{"compound": "W diffusing along the (10-13)[1-210] STGB of hcp Ru", "method": "r²SCAN", "remark": "this method missed its lab check", "segregation energy from its most stable site in bulk Ru (negative if bound) [eV]": -0.28}